Calculated properties

compound & symmetry & system & theory & remark & result \\
\hline
Y$_3$Ir$_2$PdIn$_2$Sn(131) & Amm2 & terminated by 0.5 Pd (out of PdIn) over 2 Ir and, on the other side, terminated by Pd$_{0.5}$In (out of PdIn) over Y & r²SCAN & - & mean E$_{surf}$ 1.23 J m⁻²; directionally averaged mean tensile surface stress f 1.1 N/m \\
GaSb (gallium antimonide) & - & Be–Zn defect pair (Be$_{\mathrm{Ga}}$–Zn$_{\mathrm{Ga}}$) & r²SCAN & - & pairing energy for (Be$_{\mathrm{Ga}}$–Zn$_{\mathrm{Ga}}$)′′ from Be$_{\mathrm{Ga}}$′ + Zn$_{\mathrm{Ga}}$′ (> 0 is attractive) -0.22 eV \\
NbSbO$_4$ & Pna2$_1$ & Ni at the Nb position (Ni$_{\mathrm{Nb}}$) & r2SCAN with HSE06 band edges & further charges may be stable & no-phonon line energy for electron trapping by the defect in charge state -2 2.90 eV; structural relaxation energy after a defect of charge -2 captures an electron 0.51 eV; mean phonon energy E$_{ph}$ for capture of an electron by the -2 charge state 66 meV; lower bound on the Huang–Rhys factor S for electron capture in charge state -2 7.7; classical NMP barrier (e⁻ capture, initial charge state -2) 2.81 eV; peak emission energy E$_{em}$ for electron capture at charge -2 (if radiative) 2.39 eV \\
LaZnSbS(0001) & R-3m & terminated by Zn over Sb & r2SCAN+rVV10 & - & outward displacement of the outermost Zn atoms relative to the slab centre -0.42 angstrom \\
Sr2GaNbO6 & I4/m & Sr vacancy & r2SCAN with HSE06 band edges & further charges may be stable & free-to-bound emission linewidth at 300 K (electron capture in charge state -1) 0.67 eV \\
Sr$_3$Si$_2$As$_4$ & C2/c & neutral Sr vacancy (V$_{\mathrm{Sr}}$), in the strontium-rich limit, 4e position at fractional coordinates 0, 0.81, 0.25 & r2SCAN+rVV10 & - & formation energy before relaxation 5.47 eV \\
β-silver bismuth selenide & - & Sr at the Ag position (Sr$_{\mathrm{Ag}}$), Δμ at the growth limit of lowest defect ΔH$_f$ & r2SCAN with HSE06 band edges & further charges may be stable & ΔE$_f$(q = +1) with the Fermi energy at the VBM 0.12 eV; ΔE$_f$(q = 0) with the Fermi energy at the VBM 0.85 eV \\
G-phase MnAl$_{12}$ & - & Al–Mn antisite pair, charge: 0 & r²SCAN & - & formation energy of a pair of neighbouring anti-site defects 1.79 eV \\
ZrNiSi(100) & Pnma & terminated by half a plane of Zr over half a plane of Zr and Ni & r²SCAN & - & outward displacement of the outermost Zr atoms relative to the slab centre -0.20 angstrom \\
Bi$_3$InTe$_6$ & R3m & - & r2SCAN+rVV10 & - & E_above_hull 11 meV/atom; cohesive energy (E$_{coh}$) 2.83 eV atom⁻¹; crystal density 7.35 g/cc; formation enthalpy with spin-orbit coupling -0.236 eV atom⁻¹ \\
EuRh$_2$P$_2$(103) & I4/mmm & terminated by Rh over P & r²SCAN & - & outward displacement of the outermost Rh atoms relative to the slab centre -0.35 angstrom \\
3R-calcium digermanide(10-14) & R-3m & terminated by Ge over Ca & r²SCAN & - & outward displacement of the outermost Ge atoms relative to the slab centre -0.12 angstrom \\
PuTcB4 & Pbam & (100) surface, ending in B (out of PuTcB2) over B, PuTcB (out of PuTcB2) and B & r²SCAN & - & E$_{surf}$ 2.8 J m⁻² \\
luzonite-type In3GaAs4 & P-43m & (210) surface, ending in half a plane of InGa over As & r2SCAN+rVV10 & - & outward displacement of the outermost In atoms relative to the slab centre -0.71 angstrom; outward displacement of the outermost Ga atoms relative to the slab centre -1.17 angstrom \\
ZrTiO$_4$ (zirconium titanate) & P2/c & (11-1) facet, terminated by 2 O over O & r²SCAN & - & position of filled surface states above the valence band edge 0.21 eV; azimuthally averaged tensile surface stress 3.3 N/m \\
InGaZnO$_4$ (IGZO) & P2/m & Li–vacancy defect pair (Li$_{\mathrm{Zn}}$–V$_{\mathrm{Ga}}$), atomically ordered alloy & r²SCAN & Li_Zn–v_Ga(-3) can rearrange into a lower defect; Li_Zn–v_Ga can rearrange into a lower defect; v_Ga(-2) can rearrange into a lower defect; v_Ga can rearrange into a lower defect & pairing energy for (Li$_{\mathrm{Zn}}$–V$_{\mathrm{Ga}}$)′′′ from Li$_{\mathrm{Zn}}$′ + V$_{\mathrm{Ga}}$′′ (> 0 is attractive) -0.60 eV \\
wurtzite GaN & P63mc & S on N's site next to Sn on Ga's site & HSE06 & shallow levels aren't counted & max. stable charge state 2 e; most negative stable charge state 1 e \\
SrGaAlS$_4$ & P4/nbm & self-trapped hole polaron & r²SCAN & - & polaron binding energy 0.10 eV; trap level above the valence band edge 0.78 eV; lattice distortion energy 0.68 eV \\
LaHBrF & R-3m & - & HSE06 & - & calculated 1L band gap 5.51 eV \\
AlB2-type ScB2 & P6/mmm & dilute Rh solute & r²SCAN & it replaces Sc; with a chemical potential of -2.66 eV for the replaced atom & solution enthalpy referenced to the pure solute element -0.76 eV \\
Cu$_4$CdZnSn$_2$S$_8$ & P-42m & F at the S position (F$_{\mathrm{S}}$), defect on 4n (0.26, 0.26, 0.14), at its most favourable allowed chemical potentials & r2SCAN with HSE06 band edges & - & ΔE$_f$(q = +1) with the Fermi energy at the VBM 0.46 eV; ΔE$_f$(q = -1) with the Fermi energy at the VBM 1.99 eV \\
Be2Si2As3P & C2 & C on As's site, site 4c at 0.25 0.26 0.77, in the growth that favours it most & r2SCAN with HSE06 band edges & - & formation energy ΔE$_f$ with the Fermi level at the center of the bandgap 1.59 eV \\
Rb2Cd(SeO3)2 & R-3m & Cd on Rb's site, in the growth that favours it most & r2SCAN with HSE06 band edges & - & ΔE$_f$(q = +1) with the Fermi energy at the VBM -0.63 eV; ΔE$_f$(q = 0) with the Fermi energy at the VBM 2.28 eV; ΔE$_f$(q = -1) with the Fermi energy at the VBM 5.66 eV \\
GdAl$_{0.75}$Ga$_{0.25}$O$_3$ & Pnma & randomly mixed alloy & r²SCAN & - & average magnitude of the local Gd spin moment (atomic spheres) 6.86 Bohr magnetons \\
Cu$_2$HgSnS$_4$ & I-42m & neutral S vacancy (V$_{\mathrm{S}}$), S-rich growth conditions & r²SCAN & - & energy of formation 1.4 eV \\
Ti$_4$Cu$_2$O(100) & Fd-3m & terminated by half a plane of Ti$_2$O$_2$ over 2 Cu & r²SCAN & - & E$_{vac}$ − E$_F$ 3.6 eV \\
MgHgS2 & P3m1 & Hg on S's site, site 1a at 0 0 0.63, in the growth that favours it most & r2SCAN with HSE06 band edges & - & formation energy ΔE$_f$ with the Fermi level at the center of the bandgap 0.65 eV \\
Ir$_{0.5}$Pd$_{0.5}$Ge & Pnma & randomly mixed alloy & r²SCAN & - & cell volume per atom 16 Å^3/atom \\
Ca5ZnO6 & C2/m & interstitial O & r2SCAN with HSE06 band edges & - & charge-state transition level (+1/0) referenced to the VBM 1.02 eV; charge-state transition level (+1/0) under the CBM 4.12 eV; charge-state transition level (0/-1) referenced to the VBM 3.05 eV; charge-state transition level (0/-1) under the CBM 2.10 eV; charge-state transition level (-1/-2) referenced to the VBM 3.21 eV; charge-state transition level (-1/-2) under the CBM 1.94 eV \\
T2-MgAl2C2 & P-3m1 & Al on Mg's site, in the growth that favours it most & r2SCAN with HSE06 band edges & - & ΔE$_f$(q = +1) with the Fermi energy at the VBM 0.13 eV; ΔE$_f$(q = 0) with the Fermi energy at the VBM 2.61 eV \\
InNbO$_4$ (indium niobate) & C2/m & Nb on the In site (Nb$_{\mathrm{In}}$) & r2SCAN with HSE06 band edges & - & unpaired electron count at charge +2 0.00; unpaired electron count at charge +1 1; unpaired electron count at charge 0 2; unpaired electron count at charge -1 3 \\
NiAl$_2$Se$_4$ & R-3m & - & HSE06 & - & calculated 1L band gap 2.22 eV \\